{"compound": "ferroelectric lithium tantalate", "space_group": "R3c, No. 161", "system": "interstitial Si atom", "method": "DFT-r2SCAN", "Bader charge of the Si atom (defect charge +2) [e]": 2.42}